Simulation summary

compound, theory, remark, result
bilayer of SnBi2Se4, r²SCAN+rVV10, this method failed a lab check: work of separation, work of separation 0.302 J/m²
cubic YSe (100)/monoclinic Y2SiO5 (10-1) junction, r²SCAN+rVV10, this method failed a lab check: work of separation, work of separation 0.831 J/m²
orthorhombic RuP2 (101)/cubic BaSnO3 (100) junction, r²SCAN+rVV10, -, work of separation 2.29 J/m²; shortest distance across 1.64 Å; interface dipole 0.501 eV
"Fd-3m ZnCr2O4(110) on F-43m GaAs(110), fit 2", r²SCAN+rVV10, -, work of separation 1.47 J/m²; shortest distance across 1.89 Å; interface dipole 0.246 eV
orthorhombic MgTi2O5 (110)/monoclinic ScNbO4 (010) junction, r²SCAN+rVV10, -, work of separation 1.35 J/m²; shortest distance across 2.02 Å; interface dipole -0.0460 eV
cubic BaF2 (110)/wurtzite-stannite Cu2MgSiS4 (010) junction, r²SCAN+rVV10, -, work of separation 0.376 J/m²; shortest distance across 1.91 Å; interface dipole -1.48 eV
CsCl-type TbMg (100)/chalcopyrite CaGeN2 (001) junction, r²SCAN+rVV10, this method failed a lab check: work of separation, work of separation 3.34 J/m²
hexagonal PtSb (10-10)/hexagonal AuSn (10-10) junction, r²SCAN+rVV10, -, work of separation 1.72 J/m²; shortest distance across 2.76 Å; contact potential 0.316 eV
"Fm-3m NdTe(100) on Fm-3m Cu(111), fit 2", r²SCAN+rVV10, -, work of separation 1.67 J/m²; shortest distance across 2.69 Å; contact potential -1.91 eV
hexagonal VB2 (10-11)/hexagonal Ti2GaC (0001) junction, r²SCAN+rVV10, -, work of separation 4.79 J/m²; shortest distance across 2.17 Å; contact potential -0.112 eV
cubic SrS (100)/tetragonal MgF2 (100) junction, r²SCAN+rVV10, -, work of separation 0.369 J/m²; shortest distance across 2.50 Å; interface dipole -0.712 eV
rhombohedral InSe (0001)/tetragonal CdSiAs2 (110) junction, r²SCAN+rVV10, -, work of separation 0.212 J/m²; shortest distance across 3.45 Å; interface dipole -0.0127 eV
"I41/amd MoB(001) on F-43m SiGe(110), fit 2", r²SCAN+rVV10, this method failed a lab check: work of separation, work of separation 2.57 J/m²
CrB-type TaB (010)/hexagonal WC (10-10) junction, r²SCAN+rVV10, -, work of separation 5.83 J/m²; shortest distance across 2.02 Å; contact potential -1.03 eV
I4/mmm Rb2HgO2(001) on Cmc21 HfGeTe4(010), r²SCAN+rVV10, -, work of separation 0.149 J/m²; shortest distance across 3.47 Å; interface dipole -1.27 eV
fcc Ni (111)/Mn5Si3-type Ti5Si3 (0001) junction, r²SCAN+rVV10, -, work of separation 4.46 J/m²; shortest distance across 2.20 Å; contact potential 0.514 eV
face-centered cubic Al (111)/rhombohedral KPrS2 (0001) junction, r²SCAN+rVV10, this method failed a lab check: work of separation, work of separation 0.219 J/m²
CaF2-type NiSi2 (111)/rhombohedral AlF3 (10-11) junction, r²SCAN+rVV10, this method failed a lab check: work of separation, work of separation 0.379 J/m²
orthorhombic AlInN2 (100) [wurtzite (11-20)]/tetragonal CsAgO (110) junction, r²SCAN+rVV10, -, work of separation 0.855 J/m²; shortest distance across 2.11 Å; interface dipole 2.90 eV
hexagonal Cr2AlC (0001)/cubic Pd16S7 (110) junction, r²SCAN+rVV10, -, work of separation 3.95 J/m²; shortest distance across 2.22 Å; contact potential -0.743 eV
cubic PbS (100)/hexagonal AlN (10-10) junction, r²SCAN+rVV10, -, work of separation 1.00 J/m²; shortest distance across 2.36 Å; interface dipole -0.337 eV
bilayer NbSe2Br2 (space group 12), r²SCAN+rVV10, this method failed a lab check: work of separation, work of separation 0.234 J/m²
rhombohedral KPrS2 (0001)/tetragonal Ag4SiO4 (101) junction, r²SCAN+rVV10, -, work of separation 1.10 J/m²; shortest distance across 2.41 Å; interface dipole -3.29 eV
"face-centered cubic Al (100)/monoclinic La2SiO5 (010) junction, fit 4", r²SCAN+rVV10, this method failed a lab check: work of separation, work of separation 0.905 J/m²
"Im-3m Li(100) on Fm-3m PrH2(110), fit 4", r²SCAN+rVV10, -, work of separation 1.06 J/m²; shortest distance across 1.84 Å; contact potential 1.28 eV
tetragonal Hf3Te2 (001)/trigonal HfS2 (0001) junction, r²SCAN+rVV10, this method failed a lab check: work of separation, work of separation 0.324 J/m²
cubic PbSe (100)/tetragonal CaHCl (001) junction, r²SCAN+rVV10, -, work of separation 0.252 J/m²; shortest distance across 3.36 Å; interface dipole 0.0879 eV
P63/mmc Zr(0001) on Pm-3m FeNi3(111), r²SCAN+rVV10, -, work of separation 4.51 J/m²; shortest distance across 2.45 Å; contact potential -0.751 eV
tetragonal AlGaAs2 (100) [zincblende (110)]/stannite-type Cu2CdSnTe4 (101) junction, r²SCAN+rVV10, -, work of separation 0.789 J/m²; shortest distance across 2.58 Å; interface dipole -0.131 eV
face-centered cubic Pt (111)/L12 PaIr3 (111) junction, r²SCAN+rVV10, -, work of separation 4.78 J/m²; shortest distance across 2.79 Å; contact potential 1.29 eV
"body-centered cubic Mo (100)/tetragonal CuGaSe2 (110) junction, fit 3", r²SCAN+rVV10, this method failed a lab check: work of separation, work of separation 2.74 J/m²
cubic PdCu3 (100)/rhombohedral CuAlO2 (01-12) junction, r²SCAN+rVV10, this method failed a lab check: work of separation, work of separation 1.39 J/m²